Simulation summary

Compound & Symmetry & Case & Functional & Remark & Result \\
\hline
Li₃PSeS₃ & Cm, monoclinic & chlorine atom occupying a selenium lattice site (Cl_Se), 1 out of 8 & PBEsol+D3 & doubtful: it includes the strain energy of another functional's geometry & substitution energy E_sub -0.6 eV \\
Ti₃HfO₈ & I4̄2m, tetragonal & - & DFT-PBE & - & max. Γ phonon freq. (computed cell) 777.2 1/cm \\
SnSiO4 & Cmmm & - & HSE06@PBE & - & computed electronic band gap 3.7 eV \\
Ga₅PSb₄ & R3m, rhombohedral & germanium atom occupying a gallium lattice site (Ge_Ga) (site 3 of 5), 20% Ge doping & DFT-PBE & - & lattice parameter a 4.329 Å; cell parameter along the c axis 53.40 Å; average distance from the impurity site to the 4 nearest atoms 2.739 Å; volumetric strain based on volume per atom 2.630 % \\
MoHfCN (112̄0) surface & P3m1, trigonal & t_film = 7.4 Å & DFT-PBEsol & - & workfunction 4.1 eV \\
GaInN₂ & Cm, monoclinic & - & DFT (LDA) & doubtful: it includes the strain energy of another functional's geometry & ΔEf -0.4 eV/atom \\
BiPd₂Sb (112̄0) surface & P6̄m2, hexagonal & t_film = 10.5 Å & r2SCAN+rVV10 & - & DOS within ~0.2 eV of EF 0.479 states/eV per atom \\
PtHfSi & Pnma, orthorhombic & neutral platinum monovacancy (V_Pt), 24-atom supercell, elemental reference states & DFT-PBE & - & defect formation enthalpy ΔHf 2.9 eV \\
ZnCdO2 & - & (110) film, about 9 Å thick ({100} on the underlying cubic axes), with Sr for the outermost Cd & DFT-PBE & - & average distance from each atom to its closest neighbor 2.175 Å; thickness d from the bottommost to the topmost atom 7.678 Å; separation between a replacement atom and the closest atom in the rest of the thin film 2.325 Å \\
Tl₃AsSe₂S & Cm, monoclinic & - & GLLB-SC & - & effective mass of electrons 0.40 m_0 \\
Nb2Se3Te & P3m1 & neutral Se vacancy (site 1 of 3), under +1% of biaxial strain in the (0001) plane, 24-atom cell & PBE+D3(BJ) & doubtful & DOS within ~0.4 eV of EF 0.571 states/eV per atom \\
CaBa₃F₄Cl₄ & I4mm, tetragonal & neutral chlorine monovacancy (V_Cl) (13-fold site), 24-atom supercell, elemental reference states & DFT-r2SCAN & - & defect formation enthalpy ΔHf 4.9 eV \\
TlNa & - & (110)-oriented slab, thickness ≈ 8 Å & DFT-PBE & - & workfunction 3.1 eV \\
ZrTiO4 & I-4m2 & (100) surface, 7.7 Å film & DFT-r2SCAN & - & E_vac − E_CBM 3.5 eV \\
Y₃LaP₄ (100) surface & I4/mmm, tetragonal & t_film = 14.4 Å & DFT-PBE & - & average distance from each atom to its closest neighbor 2.827 Å; slab thickness between the outermost nuclei 11.74 Å; minimum nearest-neighbour distance 2.750 Å \\
HfGeSi₂O₈ & I4̄m2, tetragonal & - & DFT-PBE & - & mass per unit volume 5.769 g/cm3; average distance from each atom to its closest neighbor 1.710 Å; lattice parameter a 6.445 Å; cell parameter along the c axis 6.032 Å; mean bond length at the Hf site for 8-fold coordination 2.174 Å; mean bond length at the Ge site for 8-fold coordination 2.136 Å \\
Hf3AlN & Cmcm & (110) surface, 6.3 Å film & DFT-PBEsol & - & DOS within ~0.2 eV of EF 0.988 states/eV per atom \\
SnSSe & P3m1, trigonal & aluminum atom occupying a tin lattice site (Al_Sn) (next to 6 S), 12.5% Al doping & r2SCAN+rVV10 & - & lattice parameter a 3.737 Å; cell parameter along the c axis 11.73 Å; average distance from the impurity site to the 6 nearest atoms 2.486 Å; volumetric strain based on volume per atom -4.412 % \\
Mo2S2SeTe & P3m1 & neutral S-on-Se antisite, under -3% of biaxial strain in the (0001) plane, 24-atom cell, from the pure elements & DFT (LDA) & doubtful: it includes the strain energy of another functional's geometry & defect formation enthalpy ΔHf -0.6 eV \\
MoWTaP₃ & P3m1, trigonal & - & DFT-r2SCAN & doubtful: it includes the strain energy of another functional's geometry & ΔEf -0.7 eV/atom \\
MgZnO2 & R3m & (11-20) surface, 8.1 Å film & DFT-PBEsol & - & E_vac − E_CBM 3.6 eV \\
Mo2SeTe3 & P3m1 & - & HSE06@PBE & - & computed largest Eg near the Fermi energy 1.018 eV; computed energy separation between the highest filled and lowest empty states 1.018 eV \\
AlGa₂In₂As₅ & R3m, rhombohedral & - & DFT-PBEsol & - & computed energy separation between the highest filled and lowest empty states 0.035 eV \\
AgCu₃I₄ & P4̄3m, cubic & tellurium atom occupying an iodine lattice site (Te_I), 6.25% Te doping & DFT-PBEsol & doubtful & average distance from the impurity site to the 4 nearest atoms 2.530 Å \\
CuAl & R3̄m, rhombohedral & zinc atom occupying an aluminum lattice site (Zn_Al), 1 out of 16 & DFT-PBEsol & - & substitution energy E_sub 0.2 eV \\
MnLiF₃ & P6₃22, hexagonal & neutral copper interstitial (Cuᵢ), 30 atoms/cell & PBE+U & not the ground state; doubtful: the moment doesn't fit the electron count, so bands are partly filled on this k-mesh & total spin magnetic moment of the cell 30.55 μ_B; maximum local spin moment 4.747 μ_B \\
PdRh & - & (110)-oriented slab, ~8 Å thick ({100} of the parent cubic lattice) & DFT-PBE & - & workfunction 5.1 eV \\
GeS & - & two-dimensional structure & DFT (LDA) & - & E_vac − E_CBM 3.5 eV \\
B₂AsN & P4̄m2, tetragonal & - & PET-OMAD-S+D3(BJ) (machine-learned potential) & - & volume per atom 9 Å³/atom \\
SnCd₂S₂Se & I4mm, tetragonal & gallium atom occupying a tin lattice site (Ga_Sn), 1 out of 5 & DFT-PBEsol & - & lattice parameter a 3.917 Å; cell parameter along the c axis 16.79 Å; average distance from the impurity site to the 6 nearest atoms 2.569 Å; volumetric strain based on volume per atom -1.620 % \\
A15 OsMo₃ & - & neutral molybdenum monovacancy (V_Mo), 32 atoms/cell & DFT-PBEsol & - & DOS within ~0.4 eV of EF 0.934 states/eV per atom \\
rock-salt HfN (001) surface & - & t_film = 13.5 Å & DFT-PBEsol & - & surface energy γ 1.7 J m-2 \\